DFT results

According to r2SCAN meta-GGA, Al2LaBaGe2 in P-3m1 has a volume per atom of 26 Å³ per atom.